DFT results

| crystal | space group | system | theory | remark | κ_lat(300 K) at a defect concentration of 1×10¹⁷ cm⁻³ [W/mK] | lattice thermal conductivity (LTC) with 1 × 10^18 defects/cm^3 at T = 300 K [W/mK] | 300 K lattice thermal conductivity at a defect density of 1E19 cm-3 [W/mK] | lattice thermal conductivity (LTC) with 1 × 10^20 defects/cm^3 at T = 300 K [W/mK] | phonon thermal conductivity at 300 K and a defect density of 1 × 10²¹ cm⁻³ [W/mK] |
|---|---|---|---|---|---|---|---|---|---|
| alpha-gallium sesquioxide | R3̄c | C at the O position (CO), -1 charge state with 1 unpaired spin, without phonon-carrier scattering, isotropic average | PBEsol (partly with r2SCAN force constants) + T-matrix and Boltzmann transport | the same calculation in r2SCAN missed its lab check on dopants that give free carriers; the defect's scattering is probably a little low; leaves out scattering by the defect's spin or reorientation; the change in the bonds probably reaches beyond the atoms calculated | 15.3 | 15.2 | 15.2 | 14.4 | 10.8 |